Formula  Space group  Method  Average distance d_avg from C to the 4 nearest atoms [Å]  Average distance d_avg from Si to the 4 nearest atoms [Å]
Be₄Si₃CN₈  C2  HSE06  1.520  1.726